1. amorphous InGaZnO4, Ga atom (bonded to 5 O; 3.75 Å from the defect) at interstitial H (charge -1; as H on metal; nearest metals Ga at 1.6 Å, In at 2.1 Å, In at 2.7 Å, Zn at 3.3 Å and In at 3.4 Å): LAK on r2SCAN geometries (remark: such values missed their lab check; a learned potential made the glass; usually not the lowest form at this charge) ⁷¹Ga QCC (C_Q) 31.9 MHz
2. amorphous Ga2O3, Ga atom (bonded to 4 O; 3.21 Å from the defect) at an O vacancy (charge +2; the missing O was bonded to 4 Ga; nearest metals Ga at 1.9 Å, Ga at 2.1 Å, Ga at 2.4 Å, Ga at 2.6 Å and Ga at 3.1 Å): r2SCAN (remark: such values missed their lab check; a learned potential made the glass) ⁷¹Ga QCC (C_Q) 12.8 MHz, EFG tensor asymmetry 0.75
3. amorphous oxide of In and Ga in the atomic ratio 1:5, Ga atom (bonded to 4 O at 1.80 to 1.89 Å), defect-free, quenched sample 2: r2SCAN (remark: such values missed their lab check; a learned potential made the glass) ⁷¹Ga QCC (C_Q) -18.0 MHz, EFG tensor asymmetry 0.45
4. amorphous phase of In-Ga-Zn-O with 1:4:1 cation stoichiometry, Ga atom (bonded to 5 O; to 4 O without the defect; 3.73 Å from the defect) at an O vacancy holding one H (charge -1; as H on metal; the missing O was bonded to 3 Ga; nearest metals Ga at 1.5 Å, Ga at 1.6 Å, Ga at 2.1 Å, Ga at 2.7 Å and Ga at 3.4 Å): LAK on r2SCAN geometries (remark: such values missed their lab check; a learned potential made the glass; metals trap two of the electrons, and in HSE06 such forms are almost never as stable as charge +1) ⁷¹Ga QCC (C_Q) -19.9 MHz
5. amorphous phase of In-Ga-Zn-O with 3:2:1 cation stoichiometry, Ga atom (bonded to 4 O; 2.78 Å from the defect) at interstitial H (charge -1; as a hydroxyl; nearest metals Ga at 2.4 Å, Zn at 2.6 Å, In at 2.7 Å, Ga at 2.8 Å and In at 2.9 Å): HSE06 on r2SCAN geometries (remark: such values missed their lab check; a learned potential made the glass; it may ionize in a larger cell; metals trap two of the electrons, and in HSE06 such forms are almost never as stable as charge +1) ⁷¹Ga QCC (C_Q) -17.7 MHz
6. amorphous phase of In-Ga-Zn-O with 2:2:1 cation stoichiometry, Ga atom (bonded to 4 O; 3.49 Å from the defect) at interstitial H (charge -1; as a hydroxyl; nearest metals Zn at 2.3 Å, Ga at 2.4 Å, Ga at 2.4 Å, In at 2.8 Å and In at 2.9 Å): LAK on r2SCAN geometries (remark: such values missed their lab check; a learned potential made the glass; it may ionize in a larger cell; metals trap two of the electrons, and in HSE06 such forms are almost never as stable as charge +1) ⁷¹Ga QCC (C_Q) 29.1 MHz